Computed values

Within PET-MAD-S 1.6 (machine-learned potential), a neutral N-site vacancy (site 1 of 2) in AlGa5N2P4 [Cm] (36-atom cell, from the pure elements) is found to have a formation energy of 2.1 eV. HgCd2MgSeTe3 [P1] was studied in PET-MAD-S 1.6+D3(BJ) (machine-learned potential), where its transverse speed of sound in a polycrystal equals 1.455 km/s and its elastic Debye temperature equals 152.6 K. Pd2SrSiAs [I4mm] was studied in r2SCAN, where its density of states within about 0.4 eV of the Fermi level equals 0.461 states/eV per atom. Y3IrAg2 [P-3m1] was studied in PBEsol, where its calculated band gap equals 0.0 eV. Within PBEsol, a (11-20)-oriented surface of Cu3Ni4Co [P3m1] (3.7 Å film) is found to have a work function of 4.6 eV. AuAg2K3As2 [C2/m] was studied in PBEsol, where its bulk modulus equals 27 GPa. Within r²SCAN+D3(BJ), a (010)-oriented surface of CuGeO3 [P21/c] (13.5 Å film) is found to have a net magnetic moment of 0.2 μB/atom. A (10-10)-cut slab of TiTl2LiCl6 (about 12 Å thick (on the ordered crystal's own axes), with Br for the outermost Cl) was studied in r2SCAN, where its ionization energy equals 4.8 eV. Within PBEsol, Nb3Si2 [P4/mbm] is found to have a volume of 16 Å³/atom. A Sc dopant on a Ti site in GaTiF5 [C2/c] (1 in 4) was studied in PBEsol, where its net spin moment of the cell equals 1 μB. Within PBEsol, a (11-20)-oriented surface of SnPb2Mg2S5 [R3m] (5.9 Å film) is found to have an ionization energy of 4.4 eV. A (010)-oriented surface of Zn2Hg2CdSe5 [Imm2] (4.2 Å film) was studied in HISS, where its calculated band gap equals 2.5 eV. Within PET-OMat-S (machine-learned potential), a neutral Al vacancy (2-fold site) in FeAl5 [I4/mcm] (24-atom cell, Al-rich) is found to have a formation energy of 2.1 eV. Within r²SCAN-L, PtCa2As2 [C2/m] is found to have a calculated band gap of 0.0 eV. A (100)-oriented surface of TaCs3O4 [I-42m] (12.2 Å film) was studied in PBEsol, where its ionization energy equals 4.5 eV. The (010) surface of Mg2HgSe3 [Cc] (12.7 Å film) was studied in PBEsol, where its calculated band gap equals 1.6 eV.